DFT results

DFT-LDA gives a two-dimensional crystal of tantalum diselenide (bilayer, parallel stacking, Se above a hollow site) a work function of 5.67 eV. r2SCAN meta-GGA gives RbCuS2 [Cmcm] (remark: doubtful) a hole mass (harmonic mean over directions) of 1.491 m_e. PW91 gives a two-dimensional crystal of Al₂SeS a theoretical smallest direct gap of 2.732 eV. rev-vdW-DF2 predicts that a two-dimensional crystal of lead bromide (untwisted bilayer, Br over a subsurface Br site of the other layer) has a binding energy of the two layers of 0.162 J/m². r2SCAN meta-GGA predicts that ZrMoGe2Si2 [Amm2] has a density of states within about 0.4 eV of the Fermi level of 0.370 states/eV per atom. SevenNet-0 (machine-learned potential) predicts that the scandium aluminum gallium nitride Sc₂AlGaN₄ [P2/m] (periodic 2/2 multilayer) has a volume of 10.4 Å³ per atom. PET-OMAD-S (machine-learned potential) gives InGaSeS [P2₁] (periodic 2/2 multilayer) a formation energy of -0.50 eV per atom. DFT (PBEsol) gives YFeNi₃Pt intermetallic [P6̄m2] a magnetic moment of 0.64 μB per atom. DFT (PBE) gives L12 Ni₃Ga a magnetic moment of 0.19 μB per atom. Experiment gives Ni3Ga (Pm-3m) a saturation moment per atom of 0.029 μB (doped with 0.1 at.% Fe; printed per Fe atom, magnetization). PBE+D3(BJ) predicts that a two-dimensional crystal of niobium disulfide (untwisted bilayer, S over a subsurface S site of the other layer) has a lattice constant a of 3.325 Å, a mean distance to the nearest neighbour of 2.468 Å, a height between the outermost atoms of 8.863 Å and a spacing of the two layers' centres of 5.753 Å. PET-OMat-S (machine-learned potential) predicts that Ru₄CuNi intermetallic [P3̄m1] (periodic 1/1 multilayer) has a bulk modulus of 228 GPa. WC gives Cu3Ga [P63/mmc] a formation energy of -0.13 eV per atom. DFT (PBE) predicts that BaCaNCl [R3m] has a formation energy of -1.42 eV per atom. r2SCAN meta-GGA predicts that VGeO4 [Cmmm] (1 + 1 superlattice) has a largest spin moment on one atom of 1.027 μB. r²SCAN+rVV10 predicts that a two-dimensional crystal of Hf₂N₂IBr (2L, θ = 180°, I atop N) has a theoretical smallest direct gap of 2.197 eV. DFT (PBE) predicts that PbSiC2 [P63mc] has a hole mass (harmonic mean over directions) of 0.267 m_e. HSE06 hybrid DFT gives ThSiTe [I4/mmm] a theoretical band gap of 0.00 eV. r2SCAN meta-GGA predicts that Ta₂W₂CN [P2/m] has a mean distance from W to its 3 nearest neighbours of 2.161 Å. rev-vdW-DF2 predicts that a two-dimensional crystal of lead selenide (2L, θ = 180°, Pb-over-hollow registry) (remark: doubtful) has an ionization energy of 6.21 eV. SevenNet-l3i5 (machine-learned potential) predicts that the calcium lead chloride CaPbCl₄ [R3̄m] (periodic 2/2 multilayer) has a volume of 27.6 Å³ per atom. PET-MAD-S 1.6 (machine-learned potential) predicts that GeNbCSn [P3m1] (remark: doubtful: it relaxed to a cell whose proportions differ from the given one's by over 8%) has an elastic constant C44 of 25.89 GPa and a highest zone-centre vibration of the computed cell of 613.6 cm⁻¹. DFT (PBEsol) predicts that ThGeTe [I4/mmm] has a bulk modulus of 85 GPa. vdW-DF predicts that MoN [P63/mmc] (remark: doubtful: it includes the strain energy of another functional's geometry) has a formation energy of -0.52 eV per atom. Measurements on MoN (phase not stated) find a formation enthalpy of -70 kJ/mol. optB86b-vdW predicts that a sheet of SnSSe (two layers, parallel, S over Se) (remark: doubtful) has an electron affinity of 5.26 eV.